First-principles data

crystal, symmetry, case, method, result
TaN, Fm-3m, "free-standing 0.74 nm diameter [100] nanowire, 18 atoms per repeat, as Ta9N9", DFT (r2SCAN), "fraction of bulk bonds broken in the ideal cut (bond cutoff 2.64 Å) 22 %; proportion of under-coordinated atoms in the unrelaxed, as-cut geometry 89 %"
cubic Mo3Si, Pm-3n, "freestanding [111]-oriented nanowire, 0.59 nm in diameter,, Mo12Si4 per period, 16 atoms in total", DFT (r2SCAN), "fraction of bulk bonds broken in the ideal cut (bond cutoff 3.28 Å) 47 %; proportion of under-coordinated atoms in the unrelaxed, as-cut geometry 100 %"
cubic ScAl, Pm-3m, "freestanding [111]-oriented nanowire, 1 nm in diameter,, Al12Sc12 per period, 24 atoms in total", DFT (r2SCAN), "fraction of bulk bonds broken in the ideal cut (bond cutoff 3.51 Å) 29 %; proportion of under-coordinated atoms in the unrelaxed, as-cut geometry 75 %"
trigonal Pt2Al3, P-3m1, "freestanding [0001]-oriented nanowire, 0.44 nm in diameter,, Al3Pt2 per period, 5 atoms in total", DFT (r2SCAN), "fraction of bulk bonds broken in the ideal cut (bond cutoff 3.09 Å) 57 %; proportion of under-coordinated atoms in the unrelaxed, as-cut geometry 100 %"
PdSi, Pnma, "free-standing 0.43 nm diameter [001] nanowire, 6 atoms per repeat, as Pd3Si3", DFT (r2SCAN), "fraction of bulk bonds broken in the ideal cut (bond cutoff 2.93 Å) 59 %; proportion of under-coordinated atoms in the unrelaxed, as-cut geometry 100 %"